| Formula | Symmetry | Case | Functional | Remark | Result | experiment |
|---|---|---|---|---|---|---|
| V2NbTa2C5 (vanadium niobium tantalum carbide) | Immm | under uniaxial strain of +2.4% in the [010] direction | DFT-PBE | - | longest V–X distance (X = first-shell neighbor) 2.245 Å; average Poisson strain -0.353 % | - |
| Ni-Fe compound Ni3Fe | Fm-3m | - | DFT-r2SCAN | - | net magnetization 1.17 μB/atom | Fe0.25Ni0.75 (Pm-3m): saturation moment per atom = 1.22 μB (single crystal, 300 K, atomically ordered, volume magnetization) |
| Cs3AuSe (cesium gold selenide) | P63/mmc | lattice fixed to that of Cs3AuS | DFT-PBEsol | - | calculated minimum direct energy gap 1.562 eV | - |
| MgCd2CoO4 (magnesium cadmium cobalt oxide) | R3m | - | CHGNet 0.3.0 (machine-learned potential) | not the ground state; without LO-TO splitting | highest phonon wavenumber at q = 0 (without LO–TO splitting) 495 1/cm | - |